- NbCo2Ge (Fm-3m), at 8 GPa: WC calculated VBM–CBM gap 0.00 eV